Compound, Space group, System, Theory, Remark, Result
"Si(100)-p(2×2) (clean, buckled dimers)", -, "band of the antisymmetric Hf-Cl stretch of Cl bonded to Hf (mixed with the motion of the slab's own bonds; one mode per cell) at the reacting site after the step HfCl3* → HfCl2* + Cl* (earlier: HfCl4 dissociates at its bond to Cl), cell area 1.2 nm²", rev-vdW-DF2, the product may have lower forms, mean length of the stretching bonds 2.304 Å
non-crystalline In2O3, -, "In atom (bonded to 6 O at 2.12 to 2.37 Å), pristine structure from quench run 6", DFT (r2SCAN), "such values missed their lab check, which had only other elements; a learned potential made the glass; the sign means little, as η is near 1", quadrupole coupling C_Q of ¹¹⁵In -110 MHz; field-gradient asymmetry η 0.96
non-crystalline HfO2 carrying 6.7 OH per nm² of surface, -, "N atom (in C4H13HfN2O; bonded to 2 C and Hf) of the adsorbed product of the step O-Hf(NMe2)3* + H2O → O-Hf(NMe2)2(OH)* + HNMe2 (earlier: Hf(NMe2)4 binds at O-H and loses NMe2 as HNMe2), adsorbed at an areal density of 0.84/nm²", PBEsol ΔSCF on r2SCAN+rVV10 geometries, "not checked against measurements; one small patch, and a learned potential made the glass; the product may have lower forms", core-level N 1s binding-energy shift (relative to N bonded to 2 C and Hf in gaseous Hf(NMe2)4) -0.57 eV
splitting of surface-bound HCOOH into surface-bound CHOH and O on the iridium (111) surface already carrying 1.2 ethylcyclopentadienyl ligands per square nanometer, -, surface cell area 1.61 nm², RPBE//rev-vdW-DF2, -, reverse activation barrier from the separately adsorbed products 0.68 eV
(CH3)2NNH2* dissociation to CH3N(CH2)NH2* + H* on CH3/Ru(0001) with 5.9 CH3 species/nm², -, surface cell area 1.02 nm², r2SCAN+rVV10//rev-vdW-DF2, the same calculation in rev-vdW-DF2 missed its lab check on clean surfaces' barriers; any barrier to entering the layer is left out, energy of the transition state relative to the gas-phase reactant -0.64 eV
a-SiO2 with F at an areal density of 4.1 × 10¹⁴ cm⁻², -, "etch step (*O)SiF3 + HF(g) + H2O(g) → *OH + H2O(g) + SiF4(g) (HF breaking the last Si-O back bond, with H2O as the proton's relay; once the site has reacted with 1 HF), Si site, reactant r(Si-F) = 1.56, 1.57, 1.57 Å and r(Si-O) = 1.61 Å, rupture of the 1.61 Å bond, A_cell = 1.45 nm²", rev-vdW-DF2//r2SCAN+rVV10, "r2SCAN+rVV10 missed its lab check on barriers; one patch of a glass that a learned potential made; one site of one small amorphous model; the saddle may be that of another motion; the surface is metastable, as it has a lower form", "activation barrier (from the adsorbed state) 0.48 eV; transition-state energy (relative to the separated reactants) -0.42 eV; reverse barrier (from the adsorbed products) 0.70 eV; overall barrier (largest rise from any state to a later one, desorption included) 0.88 eV"
amorphous In-Zn oxide (In:Zn = 2:1), -, "O atom (neighbours Zn at 1.90 Å (which has 4 O), Zn at 2.08 Å (4 O), In at 2.17 Å (5 O), In at 2.47 Å (5 O); 2.8 Å from the defect) at interstitial H (charge -1; as H on metal; nearest metals In at 1.9 Å, In at 2.0 Å, Zn at 2.9 Å, In at 3.1 Å and In at 3.1 Å)", HSE06 on r2SCAN geometries, such values missed their lab check; a learned potential made the glass; usually not the lowest form at this charge, quadrupole coupling C_Q of ¹⁷O 2.75 MHz; field-gradient asymmetry η 0.53
Pt, "Fm-3m, cubic", "step along [010] on the (100) surface, no reconstruction, monolayer-high, from the (401) vicinal surface with 7.8 Å wide terraces", DFT (PBEsol), -, "lowering of the step energy by relaxation (per period) 282 meV; number of missing neighbours per period (within 3.32 Å, beyond the terraces') 2; step period 3.92 Å; step height 1.96 Å"
β-Si3N4(0001) with 6.0 OH and 6.0 NH per nm², -, "surface O atom (bonded to Si, and to Zn of the adsorbate; accepting an H bond from N; level with the adsorbate-free surface's top heavy atom) beside the adsorbed product of the step O-H* + ZnEt2 → O-ZnEt* + C2H6, coverage 0.67 per nm²", r2SCAN on r2SCAN+rVV10 geometries, "the surface is metastable, as it has a lower form; the product may have lower forms", "Bader charge of O (ground state) -1.48 e; Bader charge of O (with the core hole, counting its charge) -0.85 e"
gaseous ZnCl(dmp), -, name: chloro(3-dimethylaminopropyl)zinc, binary-encounter-Bethe (BEB) theory on G0W0 levels//ωB97X-D3(BJ), not checked against measurements, electron energy at the peak of the ionization cross section 78 eV
"third transition state in the aqueous cleavage of the Si-C bond of SiF3-CH=CH2 (a cluster model of a low-k film, as made or after a plasma) by F⁻", -, "3 further explicit waters, etchant at 1 mol/L, associative path; at this point: Si-C breaks and H transfer", B3LYP-D4/C-PCM, -, Si-C distance (bond to the leaving group) 2.135 Å; magnitude of the imaginary frequency 1364 cm-1
"Ge(100)(2×1)-Cl, one Cl atop each dimer atom", -, "etch step (*Ge)GeCl3 + Br(g) → *Ge• + GeBrCl3(g) (Br• breaking the last Ge-Ge back bond; once the site has reacted with 2 Cl2), 1.28 nm² surface cell", HSE06-D3(BJ)//r2SCAN+rVV10, not checked against measurements; includes the strain of a crowded layer, desorption energy of the gaseous product 0.43 eV
hydroxyl-covered (0001) face of alpha-Al2O3 with 15.3 bridged OH groups/nm², -, "band of the Hf-O stretch of O bonded to two Al and Hf (mixed with the Al-O stretch of O bonded to two Al and Hf; one mode per cell) at the reacting site after the step O-HfCl3* + H2O → O-HfCl2(OH)* + HCl (earlier: HfCl4 binds at O-H and loses Cl as HCl), cell area 1.4 nm²", r2SCAN+rVV10, the product may have lower forms, mean length of the stretching bonds 1.979 Å; Cartesian force constant between the bond's two atoms (along the bond) 15.0 eV/Å²; share of the named motion in the band 50 %
reaction SiH4* → SiH3* + H* on Ru/Si-terminated CsCl-type RuSi(110) with 6.2 CO per nm² preadsorbed, -, surface cell area 0.97 nm², harmonic transition-state theory on RPBE//rev-vdW-DF2, it may split as it lands, log10 of the forward rate constant in s⁻¹ (200 °C) 6.4; log10 of the forward rate constant in s⁻¹ (300 °C) 7.6; log10 of the forward rate constant in s⁻¹ (400 °C) 8.4
reaction C2H2* → 2 CH* on Al/Cu-terminated η2-CuAl(001) (axes b < c < a), -, -, optB88-vdW//rev-vdW-DF2, not checked against measurements, reaction energy (each species adsorbed separately) 0.34 eV
"MFM capacitor at V = 0 (film: Pca21 Hf0.5Zr0.5O2 (001), both electrodes: Mo (110))", -, "8 cation planes thick, ordered alloy, bcc Mo strained to fit the film, abrupt single-domain model, polarization counted from cubic fluorite, with Mo in place of all the outermost cations and 1 O added for each outermost cation at its top interface, polarized away from the top interface, planes counted from the interface that the polarization points away from", r2SCAN+rVV10, not checked against measurements; the film became distorted at an interface, density of states at the Fermi level in cation plane 7 0.0061 per eV per cation; density of states at the Fermi level in cation plane 8 0.13 per eV per cation
amorphous Ga-Zn oxide (Ga:Zn = 5:1), -, "O atom (bonded to 2 Ga and 2 Zn; 3.61 Å from the defect) at an O vacancy (charge +2; the missing O was bonded to 3 Ga; nearest metals Ga at 2.0 Å, Ga at 2.2 Å, Ga at 2.2 Å, Ga at 3.1 Å and Ga at 3.6 Å)", DFT (r2SCAN), "not checked against measurements; a learned potential made the glass; without the cell's charged background, about 0.2 eV higher per unit of positive charge; with the core hole its sign may differ", initial-state O 1s binding-energy shift (relative to its element's mean in the defect-free film) 0.69 eV; initial-state O 1s binding-energy shift (relative to the same atom without the defect) 0.56 eV
hexagonal La2O3, -, "Sr–F complex (Sr_La–F_O), minimum-energy configuration at every charge state", hybrid DFT (HSE06), the pair may not be bound; not checked against measurements, "lowest principal value of the elastic dipole (positive if it expands the crystal) (charge -2, Fermi level at the valence band top) 3.2 eV; middle principal value of the elastic dipole (positive if it expands the crystal) (charge -2, Fermi level at the valence band top) 9.0 eV; highest principal value of the elastic dipole (positive if it expands the crystal) (charge -2, Fermi level at the valence band top) 9.6 eV"
reaction Rh(hfac)(CO)* → Rh(hfac)* + CO* on Rh(100), -, hfac: hexafluoroacetylacetonate, harmonic transition-state theory on rev-vdW-DF2, this method missed its lab check on barriers, log10 of the forward rate constant in s⁻¹ (200 °C) 8.0; log10 of the forward rate constant in s⁻¹ (300 °C) 8.9; log10 of the forward rate constant in s⁻¹ (400 °C) 9.5
MgO, "Fm-3m, cubic", "Zr substituting for Mg (Zr_Mg), spin state with total moment 0 μB for defect charge +2 and 1 μB for defect charge +1", DD-r2SCAN, such values missed their lab check, emission width at 0 K (hole capture at charge +1) 0.77 eV
hexagonal GaN, -, "Ca substituting for Ga (Ca_Ga), charge 0, spin 1/2, about Cs symmetry, nucleus: Ga with 4 N at 1.92 to 1.98 Å, 1.98 Å from the atom with the most spin", r2SCAN on HSE06 geometries, -, quadrupole coupling eQVzz/h of ⁶⁹Ga 21.5 MHz; net spin on the atom (in its Voronoi cell) -0.006 electrons
4H-SiC, "P6_3mc, hexagonal", "O–C complex (O_i–C_i), spin state with total moment 1 μB for defect charge +1 and 0 μB for defect charge 0", hybrid DFT (HSE06), "other motions may carry the capture; such barriers missed their lab check, and real ones can be far lower", Marcus capture barrier (electron capture at charge +1) 0.05 eV
added Ni atom in a-TiO2, -, "cell average, taking the minimum-energy configuration from each cell", DFT (r2SCAN), not checked against measurements; a learned potential made the glass, transition level above valence band (+3/+2) 0.78 eV
rhombohedral AlLaO3, -, "Mg–Ca complex (Mg_Al–Ca_La), minimum-energy configuration at every charge state", DFT (r2SCAN), "rough, as the host's stress is far from linear; the pair may not be bound; not checked against measurements", "lowest principal value of the elastic dipole (positive if it expands the crystal) (charge -2, Fermi level at the valence band top) 6.9 eV; middle principal value of the elastic dipole (positive if it expands the crystal) (charge -2, Fermi level at the valence band top) 7.2 eV; highest principal value of the elastic dipole (positive if it expands the crystal) (charge -2, Fermi level at the valence band top) 7.2 eV"
aqueous reaction of water with the AlN model cluster Al(NH2)2(NH3)-NHAl(NH2)2(NH3) that breaks the Al–N bond, -, "hydrolysis pathway, in pure water, 3 extra water molecules treated explicitly", ωB97M-V/SMD//B3LYP-D4, "this method missed its lab check; the change with temperature is unreliable; the metal has fewer neighbors than in many solids, so may react far more easily than its film; the metal may hold too few waters; ωB97M-V's barriers on metals are below measured ones; forms with a further bridge, which can be much lower, were left out", "Gibbs energy barrier at 80 °C (largest rise from the reactants or any minimum reached first) 33.1 kJ/mol; log10 of the Eyring rate per bond in s⁻¹ (80 °C, in pure water) 8.0; Gibbs energy barrier at 160 °C (largest rise from the reactants or any minimum reached first) 33.2 kJ/mol; log10 of the Eyring rate per bond in s⁻¹ (160 °C, in pure water) 8.9"
subsurface interstitial O under the Si-terminated tetragonal MoSi2(112) surface, -, "the most weakly bound atom of an adsorbed layer of 9.7 O atoms/nm² (8 per cell), with the others left on the surface, most stable site 2.15 to 4.3 Å deep", rev-vdW-DF2, "the layer reconstructs the surface, and other reconstructions may be lower", vibrational frequency of O in the fixed host (lowest of three modes) 362 cm⁻¹; vibrational frequency of O in the fixed host (middle of three modes) 459 cm⁻¹; vibrational frequency of O in the fixed host (highest of three modes) 683 cm⁻¹
the reaction Mo(N(CH3)2)4(g) → Mo(s) + 8/3 CH3NCH2(g) + 2/3 N2(g) + 8/3 CH4(g), -, -, optB88-vdW//rev-vdW-DF2, "this method missed its lab check, putting depositions too far uphill", electronic reaction energy 0.33 eV; reaction free energy with each gas at 1 bar (200 °C) -3.61 eV; reaction free energy with each gas at 1 bar (300 °C) -4.34 eV; reaction free energy with each gas at 1 bar (400 °C) -5.07 eV
wurtzite GaN with Li on 8.33% of the cation sites and Ti on 16.7% of the cation sites, -, "stress-free, one quasi-random Ga36Ti8Li4N48 cell, lowest unconstrained path found for polarization reversal in 48 formula units", DFT (r2SCAN), not checked against measurements, switching barrier 76.5 meV per formula unit
ZrSi2, "Cmcm, orthorhombic", "dissolved Os, Δμ_i ≤ 0 and vacancy E_f ≥ 0 as the only bounds on the rich limits, no limits from other compounds", PBEsol on r2SCAN geometries, not checked against measurements, "equilibrium activation energy of diffusion as an interstitial, from its most stable site (Zr-rich) 3.61 eV; equilibrium activation energy of diffusion as an interstitial, from its most stable site (Si-rich) 3.61 eV"
monoclinic HfO2(001) between Ti3AlC(001) electrodes, -, "Ti atom (bonded to 1 C at 2.08 Å, 4 Al at 2.77 to 2.92 Å and 4 Ti at 2.88 to 2.98 Å; 3.3 Å from the defect's centre; 4.1 Å into the electrode from the electrode's outer plane) at Cl on C's site (0.8 Å into the electrode from the electrode's outer plane) in a stack", LAK ΔSCF on r2SCAN geometries, atoms' shifts narrowly missed their lab check; one small model of the interface; includes a wider rearrangement of the stack; the stack's own moments are left out, "core-level Ti 2p3/2 binding energy (from the Fermi level, calibrated to one measured line) 453.97 eV; core-level Ti 2p binding-energy shift (relative to the mean line inside the electrode without the defect) -0.14 eV"
added Sb atom in a-Ru50Ti50, -, "largest interstitial voids as initial sites, relaxed, arithmetic mean over sites", RPBE on r2SCAN geometries, not checked against measurements; a learned potential made the glass, solution energy (against bulk Sb) 0.30 eV; solution energy at the easiest hop's saddle (against bulk Sb) 1.13 eV
interstitial O near the interface of Al2SiO5 on GaN(0001), -, "1.3 Å into the GaN from interface 2, the N face, (000-1), of GaN against Al2SiO5, bonded to 4 Ga at charge +2, bonded to 3 Ga at charge -2", hybrid DFT (HSE06), one site in one model; a metastable level; includes a wider rearrangement of the stack; this method missed its lab check; includes rebonding, vertical level above valence band of GaN (charge -1 to -2) 3.97 eV; relaxation energy after the vertical transition (charge -1 to -2) 1.57 eV; vertical level above valence band of GaN (charge -2 to -1) 0.98 eV; relaxation energy after the vertical transition (charge -2 to -1) 1.42 eV; mass-weighted displacement ΔQ between the charge states (-1/-2) 3.1 amu^½ Å